First-principles data

aluminium nitride (AlN), Y incorporated on the Al sublattice, charge +1, spin 1/2, about Cs symmetry, nucleus: Al with 4 N at 1.85 to 1.96 Å, 1.96 Å from the atom with the most spin by DFT-HSE06 (remark: the isotropic part lacks core polarization) => a_iso(²⁷Al) -20.4 MHz, ²⁷Al anisotropic hyperfine constant b (A∥ = a + 2b) 0.92 MHz